Crystal & Space group & Case & Functional & Average DOS within approximately ±0.2 eV of the Fermi level [states/eV per atom] \\
\hline
HfZrCN & Pmn21 & (100)-oriented surface, 9.7 Å thick film & PBE & 0.456 \\